Computed values

hexagonal BN, boron-on-nitrogen antisite defect neighboring a boron-on-nitrogen antisite defect, at the measured lattice, charge +1, spin 1/2, about Cs symmetry, nucleus: B with 4 B at 1.56 to 1.81 Å, part of the defect and with the most spin, mean of 2 alike; r2SCAN on HSE06 geometries (remark: in a test radical the isotropic part was over 25% off the all-electron value); isotropic ¹¹B hyperfine coupling a: 25.1 MHz; axial ¹¹B hyperfine coupling b (A∥ = a + 2b): 13.9 MHz